With DFT-r2SCAN, we obtain for triclinic Ga7MoSi8O28 (P1, triclinic) a theoretical density of 4.35 g/cm^3, a ΔE vs. competing phases of 61 meV/atom and a cohesive energy of 5.76 eV per atom.
Calculations on monoclinic PaCN (C2/m, monoclinic) with DFT-r2SCAN yield a theoretical density of 10.33 g/cm^3, a ΔE vs. competing phases of 34 meV/atom, a cohesive energy of 7.44 eV per atom and an electronic DOS g(EF) of 0.36 per eV per atom.
Calculations on MgAl2GeP4 (I-42m) with DFT-r2SCAN yield a theoretical density of 2.68 g/cm^3, a ΔE vs. competing phases of 9 meV/atom and a cohesive energy of 3.86 eV per atom.
Calculations on monoclinic GdAg16In15Se16S16 (P2, monoclinic) with r2SCAN+rVV10 yield a theoretical density of 5.39 g/cm^3, a ΔE vs. competing phases of 26 meV/atom and a cohesive energy of 3.49 eV per atom.
With r2SCAN+U, we obtain for trigonal Y18HfMo5O36 (P-3, trigonal) a theoretical density of 5.49 g/cm^3 and a ΔE vs. competing phases of 37 meV/atom.
With r2SCAN+rVV10, we obtain for triclinic ordered CsSbTe0.5S1.5 (P-1, triclinic) a theoretical density of 4.06 g/cm^3, a ΔE vs. competing phases of 37 meV/atom and a cohesive energy of 3.16 eV per atom.
Calculations on tetragonal Ta2WPt (P4/nmm, tetragonal) with DFT-r2SCAN yield a theoretical density of 18.33 g/cm^3, a ΔE vs. competing phases of 51 meV/atom, a cohesive energy of 7.76 eV per atom and an electronic DOS g(EF) of 0.73 per eV per atom.
With r2SCAN+rVV10, we obtain for tetragonal BaLa3Ac2Sb2Te4 (P4/mmm, tetragonal) a theoretical density of 6.65 g/cm^3, a ΔE vs. competing phases of 38 meV/atom, a cohesive energy of 4.94 eV per atom and an electronic DOS g(EF) of 0.42 per eV per atom.
Calculations on triclinic Ba7LaMnNb15O48 (P1, triclinic) with DFT-r2SCAN yield a theoretical density of 5.53 g/cm^3, a ΔE vs. competing phases of 19 meV/atom and a cohesive energy of 6.61 eV per atom.
Calculations on orthorhombic NbMoN3 (Cmcm, orthorhombic) with DFT-r2SCAN yield a theoretical density of 6.76 g/cm^3, a cohesive energy of 5.95 eV per atom and an electronic DOS g(EF) of 0.303 per eV per atom.
Calculations on rhombohedral KIrO2 (R-3m, rhombohedral) with DFT-r2SCAN yield a theoretical density of 8.49 g/cm^3, a ΔE vs. competing phases of 50 meV/atom and a cohesive energy of 4.54 eV per atom.
With DFT-r2SCAN, we obtain for triclinic Sc6V24C25 (P1, triclinic) a theoretical density of 5.21 g/cm^3, a ΔE vs. competing phases of 10 meV/atom, a cohesive energy of 6.59 eV per atom and an electronic DOS g(EF) of 0.37 per eV per atom.